Calculated properties

Within PET-OMat-S (machine-learned potential), Ni$_{3}$Cd$_{2}$Sn$_{2}$ (110) [#12] (3.9-Å-thick slab) is found to have a specific surface energy of 1.0 J/m^2.
Within LAK, P substituting for O in RuO2 [P42/mnm] (1 in 16) (remark: doubtful: it includes the strain energy of another functional's geometry) is found to have an energy of substitution of 3.9 eV.
Within GGA-PBE, CSi$_{3}$ (100) [#42] (8.5-Å-thick slab) is found to have an average nearest-neighbor distance of 1.886 Å, a geometric slab thickness excluding atomic radii of 7.089 Å and a minimum interatomic distance of 1.804 Å.
Within revPBE, NbW$_{3}$ [#65] is found to have an average DOS within approximately ±0.2 eV of the Fermi level of 0.406 states/eV per atom.
In the lab, PdSi (Pnma) shows a formation enthalpy of -54 kJ/mol. PdSi [#129] was studied in MACE-MPA-0 (machine-learned potential), where its formation enthalpy equals -0.5 eV/atom.
Within LDA, ordered GeS$_{0.5}$Te$_{0.5}$ [#8] is found to have a calculated smallest valence-to-conduction band gap at the same k-point of 0.657 eV.
A freestanding sheet of Re$_{3}$Se$_{4}$Cl [#2] (2 ML) was studied in LDA, where its electron affinity (EA) equals 5.3 eV.
A freestanding sheet of Bi$_{6}$Sb$_{2}$Se$_{11}$S was studied in HSE06@PBE, where its electron affinity (EA) equals 4.8 eV.
Within GGA-PBEsol, the (111) face of damiaoite (PtIn$_{2}$) (3.7-Å-thick slab) is found to have an average nearest-neighbor distance of 2.718 Å, a geometric slab thickness excluding atomic radii of 1.568 Å and a minimum interatomic distance of 2.718 Å.
Within GGA-PBEsol, β-NiMn (110) (10.1-Å-thick slab) is found to have an average DOS within approximately ±0.2 eV of the Fermi level of 0.617 states/eV per atom, a spin polarization near E$_{F}$ of -27.02 % and a maximum atom-resolved spin moment of 3.671 μ_B.
A neutral N vacancy in rock-salt ZrN [Fm-3m] (32-atom cell) was studied in GGA-PBEsol, where its average DOS within approximately ±0.4 eV of the Fermi level equals 0.349 states/eV per atom.
Ga$_{3}$P$_{2}$N [#36] was studied in MACE-MPA-0 (machine-learned potential), where its formation enthalpy equals -0.3 eV/atom.